We ran r2SCAN with the gap of HSE06, with independent particles on Na2GdYSe4 in R-3m (gap: HSE06, wavelength: 193, period: 100, width: 30, height: 150) and found that its film's refractive index n at 193 nm is 2.55 and its film's extinction coefficient k at 193 nm is 1.62.
When FeB2O4 in I-4 is calculated with HSE06, the theoretical band gap is 3.9 eV.
We ran r2SCAN on Sn3Se4 in R-3m and found that its spin polarisation of the current, negative for the minority spin is 0.00 %, its lowest plasma frequency of any direction is 2.81 eV, its highest plasma frequency of any direction is 3.15 eV, its resistivity times mean free path is 29.2 10⁻¹⁶ Ω m², its resistivity times mean free path, along the best axis is 27.2 10⁻¹⁶ Ω m² and its resistivity times mean free path, along the worst axis is 34.1 10⁻¹⁶ Ω m².
We ran HSE06 on InNb3Te2I6 in P3m1 and found that its theoretical band gap is 0.8 eV.